V<sub>2</sub>CGe in R3m, (11-20) surface plane, film thickness 7.4 Å | SevenNet-l3i5 (machine-learned potential) | surface energy γ 2.29 J m⁻²